Formula & Space group & Method & Frequency of the lowest Γ-point optical mode (negative values denote imaginary frequencies) [cm-1] \\
\hline
CrCo2Se4 & C2/m & SevenNet-l3i5 (machine-learned potential) & 90.92 \\
TaRu6Al5 & Cmmm & PBEsol & 119.6 \\